Calculated properties

Formula	Case	Method	Reactant Ni-O distance to the leaving group [angstrom]	Total WMBO to the leaving ligand	Total Bader charge of the departing ligand in the reactant complex [e]	Electronic dissociation energy to unrelaxed fragments [kJ mol⁻¹]
gas-phase reaction Ni(allyl)(hfac) → Ni(allyl) + hfac	hfac: hexafluoroacetylacetonato	PBE0-D3(BJ)	1.874	0.59	-0.72	536